When CuMn4Hf5 [P4/mmm, tetragonal] is calculated with GGA-PBEsol, the atomic volume is 15 Å³/atom. We ran GGA-PBEsol on TaNb2Co2Al7 [Cm] (-0.75% uniaxial strain along [010]) and found that its atomic volume is 15 Å³/atom. We ran HSE on In2K2S3Te [C2, monoclinic] (+1% biaxial strain in the (010) plane) and found that its atomic volume is 33 Å³/atom. We ran GGA-PBEsol on Be5Fe [F-43m] (+3% uniaxial strain along [001]) and found that its atomic volume is 8 Å³/atom.